Calculated properties

r²SCAN predicts that Al6Ag5InTi4 [#69] has a volume per atom of 16.6 A^3/atom.